Relaxed structures from a DFT study of an In vacancy near the interface of pseudomorphic In0.5Ga0.5As on InP(001)

They can include metastable forms and reference structures, such as a clean host or a free molecule. Learned potentials proposed many of the starting structures, and made any amorphous part.

A periodic cell (As56Ga24In71P40, net moment 1 μB), relaxed in HSE06:
191
Lattice="11.8138 0 0 0 11.8138 0 0 0 35.5036" pbc="T T T"
As 4.366 1.514 0.715
As 10.27 1.526 0.72
As 1.515 4.304 0.721
As 7.423 4.285 0.702
As 4.37 7.434 0.722
As 10.274 7.429 0.706
As 1.524 10.209 0.713
As 7.423 10.207 0.713
Ga 2.949 2.919 2.192
Ga 8.854 2.923 2.196
In 5.907 5.865 2.156
In 11.806 5.878 2.166
Ga 2.95 8.829 2.197
Ga 8.855 8.825 2.188
In 5.904 11.778 2.167
In 11.812 11.781 2.161
As 7.499 7.336 3.65
As 10.21 10.325 3.649
As 1.591 1.434 3.654
As 7.497 1.435 3.655
As 4.304 4.418 3.652
As 10.208 4.421 3.655
As 1.59 7.343 3.655
As 4.303 10.326 3.658
In 0 2.937 5.113
In 5.907 2.936 5.114
Ga 2.953 5.888 5.138
Ga 8.859 5.889 5.14
In -0.001 8.845 5.113
In 5.909 8.838 5.111
Ga 2.953 11.796 5.14
Ga 8.861 11.795 5.136
As 4.32 1.467 6.604
As 10.227 1.467 6.602
As 1.581 4.418 6.603
As 7.488 4.418 6.605
As 4.32 7.372 6.603
As 10.227 7.374 6.603
As 1.581 10.325 6.604
As 7.489 10.324 6.601
In 0.004 -0.001 8.084
Ga 2.957 2.951 8.069
Ga 8.864 2.951 8.07
In 0.004 5.906 8.085
In 5.911 5.905 8.086
Ga 2.957 8.857 8.07
Ga 8.864 8.858 8.068
In 5.912 11.811 8.084
As 1.593 1.488 9.553
As 7.5 1.488 9.554
As 4.316 4.427 9.553
As 10.223 4.429 9.554
As 1.592 7.395 9.554
As 7.5 7.396 9.553
As 4.318 10.335 9.554
As 10.224 10.335 9.552
Ga 2.962 0.014 11.018
Ga 8.869 0.013 11.018
In 0.009 2.968 11.034
In 5.914 2.967 11.036
Ga 2.96 5.919 11.018
Ga 8.867 5.922 11.02
In 0.007 8.876 11.035
In 5.917 8.874 11.036
As 4.327 1.483 12.505
As 10.236 1.482 12.501
As 1.59 4.464 12.505
As 7.494 4.467 12.504
As 4.328 7.388 12.501
As 10.233 7.394 12.505
As 1.59 10.373 12.503
As 7.501 10.371 12.505
Ga 8.872 2.983 13.944
Ga 2.966 8.888 13.945
In 0.014 0.032 14.006
In 5.922 0.029 14.004
Ga 2.964 2.982 13.954
In 0.011 5.938 14.003
In 5.915 5.937 14.009
Ga 8.873 8.892 13.958
As 7.515 1.544 15.447
As 10.224 4.437 15.446
As 1.609 7.449 15.448
As 4.323 10.34 15.447
As 1.607 1.541 15.459
As 4.317 4.436 15.459
As 7.507 7.452 15.457
As 10.232 10.35 15.461
Ga 2.978 0.038 16.889
Ga 8.879 0.057 16.896
Ga 8.868 5.944 16.887
Ga 2.961 5.952 16.897
In 0.013 3.005 16.958
In 5.926 2.995 16.959
In 0.03 8.909 16.959
In 5.917 8.908 16.967
As 4.387 1.427 18.391
As 10.276 1.462 18.404
As 1.543 4.579 18.399
As 7.46 4.567 18.396
As 4.374 7.336 18.399
As 10.286 7.338 18.369
As 1.582 10.471 18.398
As 7.455 10.499 18.387
In 2.979 3.01 19.945
In 8.878 8.918 19.922
In 0.04 0.077 19.96
In 5.943 0.081 20.015
In 8.873 3.032 20.002
In 5.913 5.947 19.997
In 11.81 5.974 19.997
In 2.995 8.915 19.993
P 1.492 1.565 21.443
P 7.4 7.46 21.422
P 10.369 10.393 21.392
P 7.384 1.582 21.513
P 4.45 4.455 21.466
P 10.328 4.538 21.509
P 1.463 7.462 21.462
P 4.523 10.365 21.485
In 3.01 0.074 22.881
In 8.935 0.068 22.887
In 0.019 3.042 22.925
In 2.958 5.957 22.912
In 0.014 8.98 22.917
In 5.935 3.08 23.038
In 8.81 6.025 22.994
In 5.985 8.872 22.989
P 4.493 1.473 24.412
P 10.333 1.581 24.375
P 1.452 4.521 24.41
P 4.441 7.419 24.378
P 1.524 10.42 24.351
P 7.333 4.639 24.545
P 10.243 7.663 24.479
P 7.652 10.274 24.467
In 11.805 0.045 25.773
In 2.94 2.958 25.846
In 2.976 8.912 25.818
P 8.89 8.912 25.801
In 8.837 3.045 25.862
In 11.741 5.989 25.901
In 5.962 11.747 25.893
In 5.901 6.205 26.145
P 10.239 10.23 27.039
P 1.46 1.449 27.303
P 7.396 1.486 27.293
P 4.418 4.42 27.305
P 1.511 7.394 27.287
P 4.562 10.192 27.334
P 10.234 4.549 27.365
In 6.129 8.302 28.465
In 11.746 2.952 28.744
In 11.75 8.802 28.689
In 3 11.728 28.722
In 8.787 11.686 28.697
In 5.878 2.931 28.771
In 2.925 5.843 28.793
In 8.634 6.095 28.789
P 10.295 1.378 30.149
P 7.329 10.104 30.061
P 1.44 10.285 30.149
P 4.421 1.415 30.214
P 1.445 4.357 30.236
P 7.369 4.376 30.241
P 4.445 7.32 30.191
P 10.333 7.368 30.236
In 2.945 8.807 31.642
In 5.918 11.667 31.576
In 11.803 11.767 31.646
In 2.944 2.886 31.709
In 8.843 2.863 31.678
In 5.872 5.838 31.693
In 11.8 5.859 31.685
In 8.846 8.841 31.691
P 7.355 1.346 33.115
P 10.316 4.383 33.145
P 4.419 10.296 33.126
P 1.451 1.399 33.159
P 4.412 4.382 33.183
P 1.478 7.322 33.15
P 7.369 7.319 33.151
P 10.335 10.323 33.156
In 5.907 2.868 34.591
In 11.801 2.911 34.613
In 5.894 8.812 34.601
In 11.811 8.818 34.602
In 2.953 11.76 34.646
In 2.945 5.865 34.67
In 8.844 5.857 34.65
In 8.852 11.77 34.661

A periodic cell (As56Ga24In71P40, net moment 1 μB), relaxed in HSE06:
191
Lattice="11.8138 0 0 0 11.8138 0 0 0 35.5036" pbc="T T T"
As 4.402 1.532 0.702
As 10.311 1.531 0.72
As 1.559 4.31 0.701
As 7.465 4.309 0.717
As 4.406 7.439 0.719
As 10.316 7.432 0.699
As 1.56 10.217 0.717
As 7.465 10.216 0.701
Ga 2.978 2.926 2.188
Ga 8.885 2.926 2.2
In 0.028 5.875 2.16
In 5.935 5.877 2.169
Ga 2.979 8.833 2.199
Ga 8.888 8.83 2.183
In 0.025 11.782 2.169
In 5.932 11.784 2.156
As 1.613 1.446 3.651
As 7.516 1.442 3.651
As 4.323 4.427 3.651
As 10.233 4.43 3.654
As 1.61 7.349 3.652
As 7.523 7.353 3.65
As 4.326 10.337 3.653
As 10.229 10.331 3.651
In 0.013 2.939 5.117
In 5.918 2.939 5.117
Ga 2.965 5.894 5.141
Ga 8.874 5.897 5.141
In 0.011 8.844 5.117
In 5.921 8.847 5.116
Ga 2.966 11.803 5.14
Ga 8.87 11.799 5.139
As 4.323 1.477 6.606
As 10.229 1.475 6.603
As 1.585 4.428 6.604
As 7.491 4.43 6.602
As 4.324 7.383 6.603
As 10.23 7.383 6.607
As 1.584 10.336 6.602
As 7.492 10.335 6.604
In 5.905 0.002 8.09
In 11.811 0.001 8.091
Ga 2.951 2.958 8.075
Ga 8.858 2.958 8.073
In 5.906 5.91 8.091
In 11.813 5.908 8.091
Ga 2.951 8.865 8.073
Ga 8.857 8.865 8.076
As 1.577 1.5 9.556
As 7.484 1.5 9.554
As 4.302 4.438 9.558
As 10.209 4.438 9.557
As 1.578 7.406 9.555
As 7.484 7.408 9.559
As 4.302 10.345 9.556
As 10.207 10.345 9.56
Ga 2.937 0.02 11.025
Ga 8.841 0.022 11.027
In 5.891 2.971 11.043
In 11.799 2.972 11.044
Ga 2.936 5.927 11.026
Ga 8.845 5.928 11.027
In 5.891 8.882 11.046
In 11.797 8.876 11.043
As 4.295 1.493 12.51
As 10.2 1.495 12.509
As 1.557 4.477 12.512
As 7.465 4.476 12.506
As 4.294 7.401 12.508
As 10.202 7.4 12.514
As 1.557 10.381 12.505
As 7.459 10.391 12.515
In 5.872 0.042 14.029
In 11.782 0.031 14.01
Ga 2.925 2.989 13.961
Ga 8.831 2.992 13.96
In 5.88 5.943 14.011
In 11.784 5.94 14.023
Ga 2.922 8.895 13.957
Ga 8.827 8.901 13.959
As 1.553 1.548 15.454
As 7.462 1.566 15.469
As 4.275 4.449 15.46
As 10.173 4.446 15.468
As 1.558 7.462 15.464
As 7.46 7.462 15.458
As 4.26 10.351 15.465
As 10.176 10.356 15.46
Ga 2.89 0.042 16.908
Ga 8.814 0.053 16.904
Ga 2.919 5.958 16.903
Ga 8.815 5.965 16.907
In 5.878 3.032 16.987
In 11.77 2.991 16.968
In 5.86 8.91 16.971
In 11.768 8.911 16.973
As 4.322 1.436 18.368
As 10.212 1.448 18.409
As 1.486 4.584 18.385
As 7.392 4.635 18.433
As 4.311 7.355 18.413
As 10.219 7.352 18.411
As 1.454 10.494 18.424
As 7.41 10.475 18.392
In 2.911 3.008 19.924
In 11.688 0.035 20.049
In 5.855 0.056 19.973
In 8.815 3.046 19.975
In 11.764 5.962 20.003
In 2.872 8.912 19.977
In 8.809 8.919 19.995
In 5.88 6.058 20.069
P 1.401 1.56 21.407
P 7.327 1.555 21.412
P 4.386 4.486 21.413
P 4.392 10.368 21.42
P 10.286 4.518 21.502
P 1.372 7.462 21.498
P 7.302 7.6 21.591
P 10.185 10.396 21.564
In 2.905 0.067 22.831
In 5.846 3.004 22.876
In 11.772 2.994 22.93
In 2.921 5.957 22.895
In 8.781 6.024 22.963
In 11.709 8.939 22.995
In 8.59 0.028 23.083
In 5.882 9.175 23.16
P 4.449 1.445 24.308
P 10.329 1.45 24.354
P 1.484 4.441 24.37
P 7.404 4.405 24.361
P 4.451 7.391 24.356
P 1.52 10.33 24.359
P 10.25 7.466 24.617
In 6.155 11.504 25.226
In 2.99 2.912 25.799
In 8.871 2.894 25.84
In 5.983 5.943 25.778
In 3.001 8.841 25.847
In 11.78 11.734 25.777
In 0.033 5.867 25.9
P 8.922 8.796 25.863
P 7.356 1.26 27.078
P 4.614 10.352 27.111
P 4.525 4.401 27.249
P 7.674 7.44 27.185
P 10.281 10.042 27.183
P 1.499 1.382 27.252
P 10.386 4.34 27.305
P 1.557 7.324 27.309
In 5.977 2.805 28.628
In 6.012 8.873 28.638
In 3.078 11.738 28.648
In 8.838 11.699 28.63
In 0.064 2.859 28.752
In 3.043 5.833 28.753
In 8.967 5.845 28.766
In 0.053 8.745 28.767
P 10.352 1.351 30.133
P 7.426 4.331 30.133
P 4.55 7.359 30.138
P 1.556 10.283 30.144
P 4.48 1.423 30.176
P 1.538 4.359 30.208
P 7.441 10.273 30.213
P 10.389 7.325 30.266
In 8.907 2.869 31.64
In 5.972 5.834 31.621
In 3.031 8.806 31.643
In 0.057 11.743 31.625
In 3.013 2.889 31.688
In 0.069 5.832 31.693
In 8.903 8.811 31.723
In 5.95 11.765 31.654
P 1.508 1.399 33.134
P 7.423 1.412 33.142
P 4.487 4.407 33.136
P 10.373 4.37 33.135
P 1.545 7.325 33.137
P 7.413 7.296 33.149
P 4.474 10.307 33.141
P 10.399 10.315 33.153
In 0.038 2.895 34.605
In 5.952 2.912 34.603
In 8.903 5.846 34.648
In 0.056 8.812 34.603
In 5.941 8.807 34.603
In 2.988 11.764 34.648
In 3.007 5.864 34.652
In 8.906 11.775 34.652

A periodic cell (As56Ga24In71P40, charge -1), relaxed in HSE06:
191
Lattice="11.8138 0 0 0 11.8138 0 0 0 35.5036" pbc="T T T"
As 4.404 1.534 0.701
As 10.312 1.534 0.72
As 1.56 4.312 0.702
As 7.466 4.31 0.715
As 4.406 7.441 0.72
As 10.317 7.435 0.699
As 1.561 10.219 0.715
As 7.466 10.219 0.702
Ga 2.979 2.927 2.184
Ga 8.886 2.928 2.197
In 0.028 5.877 2.157
In 5.935 5.878 2.165
Ga 2.979 8.835 2.197
Ga 8.888 8.832 2.181
In 0.026 11.783 2.165
In 5.932 11.786 2.154
As 7.522 7.354 3.65
As 1.613 1.447 3.65
As 7.516 1.444 3.652
As 4.323 4.428 3.651
As 10.233 4.432 3.654
As 1.61 7.351 3.653
As 4.326 10.339 3.653
As 10.229 10.333 3.651
In 0.013 2.94 5.116
In 5.918 2.94 5.116
Ga 2.965 5.895 5.14
Ga 8.873 5.899 5.14
In 0.01 8.846 5.117
In 5.921 8.848 5.115
Ga 2.965 11.805 5.14
Ga 8.87 11.801 5.139
As 4.322 1.478 6.606
As 10.229 1.476 6.603
As 1.584 4.43 6.604
As 7.49 4.432 6.602
As 4.323 7.384 6.603
As 10.229 7.385 6.607
As 1.583 10.338 6.602
As 7.491 10.337 6.604
In 5.904 0.003 8.092
In 11.81 0.002 8.093
Ga 2.95 2.959 8.076
Ga 8.857 2.96 8.073
In 5.904 5.911 8.093
In 11.811 5.909 8.092
Ga 2.949 8.866 8.073
Ga 8.856 8.867 8.078
As 1.575 1.501 9.556
As 7.482 1.503 9.553
As 4.3 4.439 9.558
As 10.207 4.439 9.557
As 1.576 7.408 9.555
As 7.482 7.41 9.559
As 4.299 10.346 9.555
As 10.206 10.347 9.56
Ga 2.934 0.021 11.028
Ga 8.838 0.025 11.029
In 5.889 2.972 11.048
In 11.796 2.973 11.048
Ga 2.934 5.928 11.028
Ga 8.842 5.929 11.03
In 5.887 8.883 11.05
In 11.795 8.877 11.048
As 4.293 1.492 12.51
As 10.197 1.496 12.509
As 1.554 4.479 12.51
As 7.462 4.478 12.508
As 4.29 7.4 12.509
As 10.198 7.401 12.514
As 1.554 10.383 12.507
As 7.454 10.395 12.511
In 5.868 0.041 14.038
In 11.778 0.032 14.018
Ga 2.922 2.989 13.963
Ga 8.827 2.993 13.967
In 5.876 5.944 14.02
In 11.781 5.94 14.028
Ga 2.918 8.895 13.964
Ga 8.821 8.905 13.96
As 1.551 1.551 15.453
As 7.46 1.565 15.47
As 4.271 4.446 15.459
As 10.17 4.449 15.47
As 1.55 7.464 15.466
As 7.454 7.471 15.455
As 4.257 10.349 15.467
As 10.168 10.356 15.458
Ga 2.883 0.04 16.915
Ga 8.809 0.051 16.916
Ga 2.916 5.958 16.906
Ga 8.809 5.975 16.911
In 5.875 3.029 16.995
In 11.766 2.99 16.975
In 5.858 8.912 16.987
In 11.755 8.911 16.981
As 4.326 1.423 18.368
As 10.209 1.448 18.41
As 1.481 4.586 18.384
As 7.387 4.642 18.422
As 4.303 7.352 18.412
As 10.199 7.366 18.421
As 1.435 10.5 18.42
As 7.408 10.475 18.403
In 2.911 2.999 19.919
In 5.857 0.054 20.003
In 8.801 3.05 19.972
In 11.752 5.968 20.002
In 2.862 8.921 19.972
In 8.797 8.93 20.043
In 11.668 0.027 20.071
In 5.88 6.06 20.076
P 1.406 1.554 21.4
P 7.355 1.552 21.41
P 4.382 4.479 21.401
P 4.394 10.333 21.415
P 10.287 4.517 21.497
P 1.364 7.462 21.492
P 7.271 7.597 21.609
P 10.159 10.429 21.604
In 2.922 0.053 22.818
In 5.852 2.99 22.858
In 11.796 3.008 22.926
In 2.897 5.928 22.887
In 8.77 6.02 22.957
In 11.703 8.953 22.988
In 8.57 0.067 23.217
In 5.835 9.142 23.253
P 4.481 1.413 24.297
P 10.386 1.495 24.361
P 1.494 4.427 24.383
P 7.409 4.39 24.359
P 4.397 7.323 24.361
P 1.531 10.324 24.357
P 10.246 7.467 24.612
In 6.275 11.434 25.049
In 3.021 2.883 25.789
In 5.973 5.921 25.768
In 11.801 11.747 25.767
In 8.876 2.878 25.851
In 0.038 5.869 25.896
In 3.026 8.846 25.853
P 8.917 8.8 25.856
P 7.34 1.25 27.071
P 4.647 10.381 27.082
P 7.666 7.439 27.177
P 10.282 10.051 27.174
P 1.52 1.375 27.264
P 10.389 4.348 27.31
P 4.532 4.383 27.262
P 1.558 7.331 27.311
In 6 2.792 28.631
In 6 8.888 28.616
In 3.105 11.716 28.639
In 8.832 11.715 28.615
In 0.072 2.86 28.741
In 3.046 5.832 28.741
In 8.965 5.854 28.758
In 0.05 8.752 28.757
P 10.36 1.354 30.133
P 7.431 4.339 30.141
P 4.553 7.359 30.134
P 1.558 10.284 30.146
P 4.484 1.423 30.182
P 1.542 4.361 30.208
P 7.444 10.272 30.207
P 10.389 7.331 30.267
In 8.914 2.872 31.631
In 5.973 5.84 31.617
In 3.032 8.804 31.631
In 0.061 11.745 31.619
In 5.955 11.764 31.645
In 3.018 2.888 31.68
In 0.07 5.835 31.683
In 8.902 8.817 31.715
P 1.51 1.402 33.137
P 7.427 1.413 33.141
P 4.488 4.41 33.138
P 10.377 4.373 33.136
P 1.546 7.326 33.137
P 4.477 10.306 33.14
P 7.415 7.302 33.151
P 10.4 10.319 33.154
In 0.041 2.897 34.6
In 5.955 2.913 34.595
In 8.904 5.848 34.642
In 3.008 5.865 34.647
In 0.057 8.813 34.597
In 5.942 8.81 34.599
In 2.992 11.764 34.641
In 8.908 11.778 34.648

A periodic cell (As56Ga24In71P40, charge -2, net moment 1 μB), relaxed in HSE06:
191
Lattice="11.8138 0 0 0 11.8138 0 0 0 35.5036" pbc="T T T"
As 4.371 1.57 0.731
As 10.276 1.571 0.729
As 1.525 4.347 0.73
As 7.433 4.347 0.73
As 4.37 7.479 0.729
As 10.276 7.479 0.729
As 1.525 10.252 0.73
As 7.432 10.254 0.726
In 5.903 0.004 2.164
In 11.809 0.006 2.163
Ga 2.948 2.958 2.199
Ga 8.855 2.958 2.199
In 5.901 5.912 2.163
In 11.807 5.913 2.164
Ga 2.948 8.865 2.199
Ga 8.854 8.866 2.197
As 1.594 1.462 3.662
As 7.501 1.462 3.663
As 4.307 4.451 3.662
As 10.214 4.451 3.662
As 1.593 7.369 3.662
As 7.5 7.37 3.662
As 4.307 10.357 3.662
As 10.213 10.358 3.661
Ga 2.951 0.003 5.141
Ga 8.858 0.003 5.141
In 5.904 2.956 5.113
In 11.811 2.957 5.113
Ga 2.951 5.91 5.141
Ga 8.857 5.91 5.14
In 5.904 8.863 5.114
In 11.811 8.864 5.113
As 4.322 1.479 6.605
As 10.229 1.479 6.605
As 1.583 4.429 6.605
As 7.49 4.43 6.604
As 4.322 7.386 6.605
As 10.229 7.386 6.604
As 1.583 10.336 6.604
As 7.49 10.336 6.605
In 0 0.001 8.083
In 5.907 0.001 8.084
Ga 2.953 2.954 8.068
Ga 8.86 2.954 8.068
In 0 5.908 8.083
In 5.907 5.907 8.083
Ga 2.953 8.861 8.068
Ga 8.86 8.861 8.068
As 1.593 1.482 9.548
As 7.5 1.483 9.548
As 4.317 4.422 9.548
As 10.224 4.422 9.548
As 1.593 7.389 9.548
As 7.5 7.389 9.548
As 4.317 10.328 9.548
As 10.224 10.329 9.548
In 0.002 2.951 11.032
In 5.909 2.952 11.032
Ga 2.956 5.905 11.014
Ga 8.863 5.905 11.014
In 0.002 8.859 11.032
In 5.909 8.858 11.032
Ga 2.956 11.811 11.014
Ga 8.863 11.812 11.014
As 4.327 1.457 12.49
As 10.233 1.457 12.492
As 1.588 4.442 12.491
As 7.495 4.443 12.491
As 4.326 7.364 12.492
As 10.234 7.364 12.491
As 1.588 10.349 12.491
As 7.496 10.349 12.49
Ga 2.958 2.949 13.94
Ga 8.865 2.95 13.942
Ga 2.957 8.856 13.942
Ga 8.865 8.856 13.941
In 0.005 5.903 14.002
In 5.912 5.904 14.003
In 0.004 11.809 14.003
In 5.912 11.809 14.001
As 1.603 1.503 15.433
As 7.51 1.503 15.433
As 4.316 4.391 15.432
As 10.223 4.394 15.434
As 1.602 7.41 15.435
As 7.511 7.412 15.434
As 4.317 10.298 15.433
As 10.222 10.298 15.434
Ga 2.961 5.9 16.881
Ga 8.871 5.905 16.884
Ga 2.961 11.806 16.88
Ga 8.867 11.808 16.882
In 0.006 2.946 16.953
In 5.913 2.946 16.952
In 0.002 8.85 16.957
In 5.912 8.854 16.955
As 4.375 1.371 18.367
As 10.283 1.37 18.366
As 1.547 4.521 18.364
As 7.455 4.52 18.362
As 4.376 7.277 18.367
As 10.278 7.282 18.376
As 1.549 10.426 18.363
As 7.452 10.429 18.367
In 2.96 2.947 19.942
In 8.873 2.951 19.942
In 2.956 8.847 19.944
In 0.011 5.897 19.998
In 5.923 5.9 19.992
In 8.86 8.861 19.956
In 0.007 11.797 19.991
In 5.914 11.806 19.995
P 1.481 1.487 21.423
P 7.386 1.496 21.425
P 4.447 4.399 21.422
P 10.349 4.4 21.423
P 1.476 7.403 21.427
P 7.402 7.377 21.429
P 4.442 10.305 21.428
P 10.372 10.291 21.429
In 8.913 0.005 22.887
In 0.007 2.948 22.933
In 5.929 2.964 22.949
In 2.958 5.901 22.897
In 5.907 8.806 22.927
In 2.942 11.789 22.913
In 8.959 5.957 22.964
In 11.758 8.764 23.002
P 7.308 10.427 24.292
P 4.426 1.468 24.369
P 10.353 1.467 24.386
P 1.464 4.455 24.372
P 7.39 4.47 24.366
P 4.428 7.354 24.388
P 1.447 10.341 24.367
P 10.162 7.539 24.494
In 2.939 2.968 25.844
In 8.853 2.97 25.828
In 11.718 6 25.76
In 2.936 8.867 25.828
In 5.896 0.011 25.903
In 5.994 5.986 25.935
In 11.734 11.727 25.934
P 7.54 7.585 27.114
P 10.134 10.181 27.113
P 1.457 1.475 27.29
P 7.4 1.486 27.328
P 4.432 4.448 27.291
P 10.324 4.464 27.289
P 1.439 7.397 27.288
P 4.422 10.319 27.328
In 11.791 2.972 28.742
In 2.934 5.929 28.742
In 8.775 6.013 28.655
In 5.984 8.775 28.689
In 11.705 8.945 28.653
In 8.944 11.736 28.69
In 2.933 0.001 28.764
In 5.904 2.973 28.764
P 4.418 1.49 30.237
P 10.316 1.489 30.222
P 1.47 4.435 30.23
P 7.395 4.461 30.214
P 4.419 7.406 30.221
P 10.318 7.405 30.198
P 1.443 10.322 30.212
P 7.382 10.336 30.207
In 11.788 5.933 31.646
In 11.804 0.012 31.658
In 2.942 2.964 31.706
In 8.85 2.971 31.685
In 5.894 5.916 31.658
In 2.935 8.871 31.685
In 8.851 8.869 31.677
In 5.914 11.806 31.655
P 1.462 1.462 33.179
P 7.371 1.466 33.169
P 4.429 4.46 33.179
P 10.335 4.463 33.171
P 1.458 7.37 33.171
P 7.37 7.372 33.171
P 4.425 10.365 33.169
P 10.333 10.366 33.171
In 5.901 2.958 34.613
In 11.803 2.965 34.611
In 5.898 8.867 34.608
In 11.804 8.87 34.609
In 2.949 0.005 34.66
In 8.854 0.008 34.654
In 2.942 5.917 34.658
In 8.85 5.917 34.656

A periodic cell (As56Ga24In71P40, charge -3), relaxed in HSE06:
191
Lattice="11.8138 0 0 0 11.8138 0 0 0 35.5036" pbc="T T T"
As 4.375 1.567 0.729
As 10.281 1.566 0.727
As 1.531 4.342 0.729
As 7.438 4.343 0.727
As 4.375 7.475 0.727
As 10.281 7.475 0.725
As 1.53 10.248 0.727
As 7.439 10.248 0.725
In -0.001 0.001 2.159
In 5.907 0 2.159
Ga 2.953 2.954 2.196
Ga 8.86 2.954 2.195
In 5.906 5.908 2.159
In 11.812 5.909 2.158
Ga 2.953 8.861 2.195
Ga 8.86 8.861 2.194
As 1.596 1.459 3.662
As 7.503 1.46 3.662
As 4.31 4.449 3.662
As 10.216 4.449 3.662
As 1.596 7.367 3.661
As 7.503 7.367 3.662
As 4.31 10.355 3.662
As 10.216 10.356 3.662
Ga 2.953 0 5.14
Ga 8.86 0.001 5.14
In -0.001 2.954 5.113
In 5.907 2.954 5.113
Ga 2.953 5.908 5.14
Ga 8.86 5.908 5.14
In -0.001 8.861 5.113
In 5.907 8.861 5.113
As 4.322 1.479 6.606
As 10.229 1.479 6.606
As 1.583 4.429 6.606
As 7.49 4.429 6.606
As 4.322 7.386 6.606
As 10.229 7.386 6.606
As 1.583 10.336 6.606
As 7.49 10.336 6.606
In -0.001 0 8.087
In 5.906 0.001 8.087
Ga 2.953 2.954 8.072
Ga 8.859 2.954 8.072
In -0.001 5.908 8.087
In 5.906 5.908 8.087
Ga 2.953 8.861 8.072
Ga 8.86 8.861 8.072
As 1.59 1.485 9.551
As 7.497 1.485 9.551
As 4.315 4.423 9.551
As 10.222 4.423 9.551
As 1.591 7.392 9.551
As 7.497 7.392 9.551
As 4.315 10.33 9.551
As 10.222 10.33 9.551
Ga 2.952 0 11.021
Ga 8.859 0.001 11.021
In 5.906 2.954 11.041
In 11.813 2.954 11.041
Ga 2.953 5.908 11.021
Ga 8.86 5.907 11.021
In -0.001 8.86 11.041
In 5.906 8.861 11.041
As 4.322 1.46 12.495
As 10.228 1.46 12.496
As 1.584 4.448 12.495
As 7.491 4.447 12.496
As 4.322 7.367 12.496
As 10.229 7.366 12.496
As 1.583 10.354 12.496
As 7.49 10.355 12.496
In 5.905 0.001 14.016
Ga 2.953 2.954 13.951
Ga 8.86 2.954 13.953
In 0 5.907 14.016
In 5.908 5.909 14.015
Ga 2.953 8.861 13.953
Ga 8.86 8.861 13.952
In 11.811 11.812 14.015
As 1.595 1.51 15.438
As 7.503 1.511 15.441
As 4.311 4.397 15.438
As 10.217 4.397 15.441
As 1.597 7.418 15.442
As 7.504 7.419 15.441
As 4.309 10.303 15.441
As 10.215 10.302 15.441
Ga 2.948 -0.001 16.895
Ga 2.958 5.908 16.895
Ga 8.863 5.91 16.899
Ga 8.856 11.811 16.899
In 11.811 2.949 16.971
In 5.908 2.958 16.971
In 5.908 8.863 16.974
In 11.811 8.858 16.974
As 4.366 1.379 18.369
As 10.271 1.373 18.376
As 1.54 4.528 18.369
As 7.448 4.533 18.376
As 4.37 7.285 18.377
As 10.272 7.287 18.383
As 1.536 10.435 18.377
As 7.448 10.433 18.383
In 5.901 0.004 20.014
In 2.953 2.953 19.956
In 8.86 2.953 19.964
In 0.005 5.903 20.014
In 5.928 5.928 20.021
In 2.953 8.86 19.966
In 8.86 8.86 19.988
In 11.792 11.792 20.021
P 1.466 1.493 21.421
P 7.381 1.498 21.431
P 4.44 4.414 21.421
P 10.339 4.409 21.431
P 1.465 7.413 21.435
P 4.44 10.307 21.435
P 7.383 7.411 21.462
P 10.336 10.309 21.462
In 11.802 2.941 22.945
In 5.918 2.965 22.945
In 2.965 5.923 22.909
In 2.941 11.798 22.909
In 8.951 5.979 22.979
In 11.735 8.772 23.016
In 5.984 8.949 23.016
In 8.769 11.742 22.979
P 10.326 1.444 24.366
P 4.426 1.467 24.364
P 1.48 4.44 24.364
P 7.394 4.463 24.366
P 4.454 7.384 24.366
P 1.452 10.337 24.366
P 10.183 7.518 24.529
P 7.537 10.203 24.529
In 11.745 5.974 25.748
In 5.975 11.747 25.748
In 2.953 2.954 25.833
In 8.86 2.954 25.828
In 2.953 8.861 25.827
In 5.999 5.998 25.913
In 11.722 11.723 25.913
P 7.564 7.566 27.122
P 10.156 10.156 27.123
P 1.461 1.463 27.281
P 7.383 1.456 27.289
P 4.446 4.445 27.281
P 10.337 4.451 27.289
P 1.454 7.385 27.288
P 4.453 10.337 27.288
In 5.92 2.951 28.731
In 11.801 2.957 28.731
In 2.95 5.921 28.73
In 8.783 5.99 28.653
In 5.989 8.783 28.653
In 11.732 8.939 28.653
In 8.938 11.733 28.654
In 2.957 11.801 28.73
P 4.427 1.483 30.225
P 10.32 1.473 30.212
P 1.48 4.426 30.225
P 7.401 4.436 30.212
P 4.436 7.403 30.212
P 10.331 7.393 30.197
P 1.471 10.319 30.212
P 7.389 10.329 30.197
In 0.001 0.002 31.64
In 5.905 5.906 31.64
In 11.799 5.923 31.637
In 5.922 11.799 31.637
In 2.953 2.954 31.691
In 8.86 2.954 31.675
In 2.953 8.861 31.675
In 8.86 8.861 31.658
P 1.469 1.455 33.174
P 7.377 1.455 33.168
P 4.438 4.454 33.174
P 10.343 4.454 33.168
P 1.469 7.363 33.168
P 7.378 7.364 33.164
P 4.437 10.36 33.168
P 10.342 10.358 33.164
In 2.955 -0.001 34.65
In 8.862 -0.001 34.645
In 5.908 2.952 34.603
In 11.812 2.957 34.603
In 2.95 5.91 34.65
In 8.858 5.91 34.645
In 5.908 8.859 34.599
In 11.812 8.863 34.599
